MgCdS2 in R3m, no. 160 by HSE06 => calculated lowest direct bandgap 2.795 eV
LiSr2AuO4 in P4/mmm by optB86b-vdW => average electron effective mass 1.07 m_0